Simulation summary

| compound | system | method | remark | log₁₀ of uptake rate on Mo(110) over hydroxylated SiC (lower limit, 250 °C) | log₁₀ of uptake rate on Mo(110) over hydroxylated SiC (lower limit, 400 °C) | log₁₀ of uptake rate on Mo(110) over hydroxylated SiC (lower limit, 550 °C) | upper limit of log10(uptake rate on Mo(110) / uptake rate on hydroxylated SiC) at 250 °C | upper limit of log10(uptake rate on Mo(110) / uptake rate on hydroxylated SiC) at 400 °C | upper limit of log10(uptake rate on Mo(110) / uptake rate on hydroxylated SiC) at 550 °C |
|---|---|---|---|---|---|---|---|---|---|
| bare Mo(110) versus 4H-SiC(0001), with one OH on each top Si atom | initial uptake of MoO2Cl2 after the inhibitor aniline (100 Pa; a full layer wherever it stays), under 10 Pa of precursor | transition-state theory on rev-vdW-DF2//r2SCAN+rVV10 (no better than guessing on published processes) | this method missed its lab check on sticking probabilities; first steps on ideal surfaces, not a film's selectivity; the limits are for a further step that takes 1 s or no time; this approach missed its lab check on selectivity; uptake on Mo(110) may be too high; uptake on hydroxylated SiC is rough | -2.2 | -1.5 | -1.1 | 7.8 | 6.3 | 5.3 |